TPSS gives monoclinic ZrTi$_6$PtSi$_8$ (Pm) a theoretical band gap of 0.00 eV.